TlFeBr₄ (I4₁/amd) | DFT-HSE06 | calculated direct gap E_g^dir: 2.80 eV | calculated E_g^SOC: 2.74 eV